First-principles data

Formula & Symmetry & Case & Theory & Remark & Isotropic hf interaction constant a of ⁶⁹Ga [MHz] & Axial hyperfine coupling constant b of ⁶⁹Ga (with A∥ = a + 2b) [MHz] \\
\hline
wurtzite gallium mononitride & No. 186 & N$_\text{i}$–H$_\text{i}$ complex, charge +1, spin 1/2, about C1 symmetry, nucleus: Ga with 4 N at 1.91 to 1.92 Å, 1.91 Å from the atom with the most spin & PBEsol on HSE06 geometries & the isotropic part lacks core polarization & -54.4 & -1.41 \\
indium gallium zinc oxide (InGaZnO$_4$) & No. 10 & v$_\text{Zn}$–Sn$_\text{Ga}$ complex, Ga and Zn ordered in rows, charge 0, spin 1/2, about C1 symmetry, nucleus: Ga with 5 O at 1.86 to 2.18 Å, 4.46 Å from the atom with the most spin & HSE06 & this charge is never the stable one; the isotropic part lacks core polarization & -6.17 & 0.38 \\
β-gallium sesquioxide & No. 12 & N$_\text{O}$–C$_\text{O}$ complex, charge 0, spin 1/2, on the O site with 3 Ga at a mean 1.87 Å and the O site with 3 Ga at a mean 1.87 Å, about Cs symmetry, nucleus: Ga with 4 O at 1.84 to 1.87 Å, 4.75 Å from the atom with the most spin, mean of 2 alike & r²SCAN on HSE06 geometries & this charge is never the stable one; the isotropic part lacks core polarization; in a test radical the isotropic part was over 25% off the all-electron value & 15.7 & 1.62 \\